We ran DFT (r2SCAN) on Mn substituting for Al at the Σ3 (112)[1-10] symmetric tilt grain boundary in CsCl-type RuAl (2.29 solute atoms per nm²) and found that its shortest Mn–Ru interatomic distance is 2.55 Å, its shortest Mn–Al interatomic distance is 2.99 Å, its Bader-analysis charge state of the manganese solute (negative = electrons gained) is 0.68 e and its segregation-induced normal expansion of the grain boundary, relative to the undecorated boundary is 0.01 Å.